First-principles data

Calculations on PH3 on the AlN(0001) surface with three F atoms per four top-layer Al (molecular adsorbate, areal density 1.00 nm⁻²) with r2SCAN+rVV10 (remark: the slab has an unscreened polarization field; a bond of the surface opens) yield a length of the shortest adsorbate-to-surface P-Al bond of 2.45 Å and a largest change in P-H bond length on adsorption of -0.019 Å.